| Crystal | Space group | Method | Result |
|---|---|---|---|
| ZnAu2Sr2As | Pmma | r²SCAN | D_calc 7.97 g/cc; energy above the convex hull of competing phases 74 meV per atom; atomisation energy per atom 3.28 eV/atom; electronic DOS g(E_F) 0.50 per eV per atom |
| Ru2RbO5F | I4_1md | r²SCAN | D_calc 4.89 g/cc; energy above the convex hull of competing phases -10 meV per atom; atomisation energy per atom 4.62 eV/atom |